Computed values

compound, system, theory, remark, result
Ca-doped polar orthorhombic HfO2 (Pca2₁) with Ca on 3.12% of cation sites and charge-compensating vacancies on 1.56% of O sites, "(001) layer under equibiaxial strain of 0%, one Hf31CaO63 special quasi-random cell, domain-wall-free switching with interchange of spacer and polar sublayers", HSE06 on r²SCAN+rVV10 geometries, not checked against measurements; the band's highest image may be no saddle, switching barrier Eb 67.0 meV per formula unit
polar orthorhombic (Pca21) Hf0.5Zr0.5O2 with Si on 6.25% of the cation sites, "(111) film at -2% biaxial strain, one quasi-random Hf15Zr15Si2O64 cell, uniform polarization reversal through the tetragonal structure", r²SCAN+rVV10, not checked against measurements; the path passes a structure below both polar states; the tetragonal structure is distorted, switching barrier Eb 9.4 meV per formula unit
wurtzite Al0.67Sc0.33N with Zn on 18.8% of the cation sites and compensating vacancies on 6.25% of the N sites, "stress-free, one quasi-random Al23Sc16Zn9N45 cell, lowest unconstrained path found for polarization reversal in 48 formula units", LDA, not checked against measurements, switching barrier Eb 14.6 meV per formula unit
"polar orthorhombic (Pca21) HfO2 with Al on 6.25% of the cation sites and compensating vacancies on 1.56% of the O sites, with the dopants filling adjacent cation planes in turn, normal to the polar phase's c axis", "stress-free, Hf30Al2O63 cell, uniform polarization reversal with oxygen crossing the cation planes, through Pbcm", r2SCAN, not checked against measurements, "switching barrier Eb 150.3 meV per formula unit; energy difference between the reversed and initial states at fixed dopant positions -0.1 meV per formula unit; spontaneous polarisation along c, taken as half the switched charge 71.8 μC/cm²"
Mn-doped polar orthorhombic ZrO2 (Pca2₁) with Mn on 9.38% of cation sites and charge-compensating vacancies on 4.69% of O sites, "no applied stress, one quasirandom Zr29Mn3O61 supercell, single-domain homogeneous reversal by way of the T phase (P4_2/nmc)", r2SCAN, "not checked against measurements; a more distorted form of the stress-free polar phase is lower; probably an upper bound; an electronic state is unsure; the tetragonal structure is no minimum here, so the path may pass by others", switching barrier Eb 16.1 meV per formula unit
Pca2₁ HfO2 with 6.25% Si on the cation sites, "(001) layer under equibiaxial strain of +1%, one Hf30Si2O64 special quasi-random cell, domain-wall-free switching with interchange of spacer and polar sublayers", PBEsol, not checked against measurements; the polar phase is strongly distorted, "switching barrier Eb 8.1 meV per formula unit; energy difference between the reversed and initial states at fixed dopant positions -1.1 meV per formula unit; spontaneous polarisation along c, taken as half the switched charge 36.1 μC/cm²"
wurtzite AlN doped with 16.7% Yb on the cation sites, "zero external stress, single Al40Yb8N48 SQS cell, concerted ferroelectric switching via layered hexagonal geometry", r2SCAN, not checked against measurements, "switching barrier Eb 223.2 meV per formula unit; energy difference between the reversed and initial states at fixed dopant positions 3.4 meV per formula unit; spontaneous polarisation along c, taken as half the switched charge 121.0 μC/cm²"
Pca2₁ ZrO2 with 6.25% Ge on the cation sites, "biaxially strained (-1%) (111) film, single Zr30Ge2O64 SQS, coherent polarization reversal through the tetragonal structure", LDA, not checked against measurements, "switching barrier Eb 13.7 meV per formula unit; energy difference between the reversed and initial states at fixed dopant positions 3.1 meV per formula unit; spontaneous polarisation along c, taken as half the switched charge 49.9 μC/cm²"
polar orthorhombic HfO2 with both Sn substitution (3.12% of cation sites) and uncompensated O-site vacancies (1.56% of O sites), "cell relaxed to zero stress, single Hf31SnO63 SQS, all units switched together through Pbcm, oxygen penetrating the cation planes", r2SCAN, not checked against measurements, "switching barrier Eb 169.1 meV per formula unit; energy difference between the reversed and initial states at fixed dopant positions 0.0 meV per formula unit; spontaneous polarisation along c, taken as half the switched charge 68.8 μC/cm²"
"Hf0.5Zr0.5O2 in the polar orthorhombic Pca2_1 structure with Gd replacing 6.25% and Ce replacing 3.12% of the cations, charge-balanced by vacancies on 1.56% of the O sites", "cell relaxed to zero stress, single Zr15Hf14Gd2CeO63 SQS, lowest-energy polarization inversion path found with no imposed uniformity, 32 f.u.", LDA, not checked against measurements, switching barrier Eb 30.7 meV per formula unit
o-HfO2 (Pca21) with Ce on 12.5% of cation sites in a clustered arrangement, "stress-free Hf28Ce4O64 supercell, uniform polarization switching through the Pbcm phase, oxygen passing through the cation planes", r²SCAN+rVV10, not checked against measurements, "switching barrier Eb 162.0 meV per formula unit; energy difference between the reversed and initial states at fixed dopant positions 0.0 meV per formula unit; spontaneous polarisation along c, taken as half the switched charge 71.5 μC/cm²"
"ZrO2 (polar orthorhombic, No. 29) doped with Lu and Nb on 6.25% and 6.25% of the cation sites respectively", "no applied stress, one quasirandom Zr28Lu2Nb2O64 supercell, single-domain homogeneous reversal by way of the T phase (P4_2/nmc)", r²SCAN+rVV10, not checked against measurements, "switching barrier Eb 35.8 meV per formula unit; energy difference between the reversed and initial states at fixed dopant positions -2.2 meV per formula unit; spontaneous polarisation along c, taken as half the switched charge 53.7 μC/cm²"
wurtzite AlN with Sc on 8.33% of the cation sites, "(0001) film at +3% biaxial strain, one quasi-random Al44Sc4N48 cell, uniform polarization reversal through the layered hexagonal structure", r²SCAN+rVV10, not checked against measurements, switching barrier Eb 168.9 meV per formula unit; energy difference between the reversed and initial states at fixed dopant positions 0.0 meV per formula unit
polar orthorhombic (Pca21) HfO2 with uncompensated vacancies on 1.56% of the O sites, "(001) film at +2% biaxial strain, Hf32O63 cell, lowest unconstrained path found for polarization reversal in 32 formula units", HSE06 on r²SCAN+rVV10 geometries, not checked against measurements; the path passes a structure below both polar states; the saddle is unconfirmed; its saddle is one of uniform reversal; a path that begins at a vacancy wasn't tried, switching barrier Eb 22.3 meV per formula unit
Ga-doped polar orthorhombic ZrO2 (Pca2₁) with Ga on 6.25% of cation sites and charge-compensating vacancies on 1.56% of O sites, "cell relaxed to zero stress, single Zr30Ga2O63 SQS, all units switched together through Pbcm, oxygen penetrating the cation planes", HSE06 on r²SCAN+rVV10 geometries, not checked against measurements, switching barrier Eb 156.6 meV per formula unit
Pca2₁ Hf0.5Zr0.5O2 with 6.25% Ti on the cation sites, "(111) thin film, in-plane biaxial strain -1%, one Hf15Zr15Ti2O64 quasirandom supercell, homogeneous ferroelectric switching along the Pbcm path in which O²⁻ penetrates the cation planes", LDA, not checked against measurements, "switching barrier Eb 127.4 meV per formula unit; energy difference between the reversed and initial states at fixed dopant positions -1.0 meV per formula unit; spontaneous polarisation along c, taken as half the switched charge 65.9 μC/cm²"